DFT results

crystal	space group	system	method	remark	result
ZrS3	P21/m	Fe_S defect (site 1 of 3), doped with 8.33% iron	PBEsol+DMFT	-	largest lasting moment of a d shell in the paramagnet 2.295 μB; largest instantaneous moment of a d shell 2.570 μB
Ti2TaSi6	C222	(001) surface, 6.5 Å film	PBEsol+DMFT	-	largest lasting moment of a d shell in the paramagnet 0.255 μB; largest instantaneous moment of a d shell 1.658 μB; mass enhancement of the quasiparticles 1.125
CaCoSb2 (100) surface	P4/nmm	8.5 Å thick film	PBEsol+DMFT	-	largest lasting moment of a d shell in the paramagnet 0.773 μB; largest instantaneous moment of a d shell 1.536 μB; mass enhancement of the quasiparticles 1.794
Y2Co5Ni5	Pmmm	Pd_Ni defect (next to 4 Co and 4 Ni), site fraction 1/10	PBEsol+DMFT	-	largest lasting moment of a d shell in the paramagnet 0.871 μB; largest instantaneous moment of a d shell 1.628 μB
Ti3CrCuTe8	R3m	-	PBEsol+DMFT	-	largest lasting moment of a d shell in the paramagnet 3.452 μB; largest instantaneous moment of a d shell 3.657 μB
BaRu2O8 (110) surface	C2/m	9.4 Å thick film	PBEsol+DMFT	-	largest lasting moment of a d shell in the paramagnet 0.616 μB; largest instantaneous moment of a d shell 1.733 μB
PdBr3	C2/m	sheet, 2 layers	PBEsol+DMFT	-	largest lasting moment of a d shell in the paramagnet 0.258 μB; largest instantaneous moment of a d shell 1.014 μB; mass enhancement of the quasiparticles 1.297
AlB2-type CrB2	P6/mmm	-	PBEsol+DMFT	-	largest lasting moment of a d shell in the paramagnet 1.038 μB; largest instantaneous moment of a d shell 2.139 μB
Ni6In2BiSb	P-6m2	-	PBEsol+DMFT	-	largest lasting moment of a d shell in the paramagnet 0.097 μB; largest instantaneous moment of a d shell 0.988 μB
cubic perovskite BaMoO3	-	Te_Mo defect, doped with 25% tellurium	PBEsol+DMFT	-	largest lasting moment of a d shell in the paramagnet 1.034 μB; largest instantaneous moment of a d shell 1.938 μB
FeGa3	P42/mnm	Li_Ga defect (3-fold site), site fraction 1/24	PBEsol+DMFT	-	largest lasting moment of a d shell in the paramagnet 0.599 μB; largest instantaneous moment of a d shell 1.760 μB
RhAg2F8 (100) surface	C2/m	4.8 Å thick film	PBEsol+DMFT	-	largest lasting moment of a d shell in the paramagnet 0.890 μB; largest instantaneous moment of a d shell 1.401 μB
Mn2Pd3	I4/mmm	-	PBEsol+DMFT	not the ground state	largest lasting moment of a d shell in the paramagnet 4.035 μB; largest instantaneous moment of a d shell 4.113 μB
AgRhF5	C2/c	neutral V_F defect (site 3 of 3), periodic cell with 28 atoms	PBEsol+DMFT	-	largest lasting moment of a d shell in the paramagnet 0.040 μB; largest instantaneous moment of a d shell 0.888 μB
Co2Ga2Ge	P-3m1	-	PBEsol+DMFT	-	largest lasting moment of a d shell in the paramagnet 0.145 μB; largest instantaneous moment of a d shell 1.363 μB; mass enhancement of the quasiparticles 1.333
Zr3TiN4	C2/m	O substituting for N (next to 2 Ti and 4 Zr), 12.5% O	PBEsol+DMFT	-	largest lasting moment of a d shell in the paramagnet 0.107 μB; largest instantaneous moment of a d shell 1.437 μB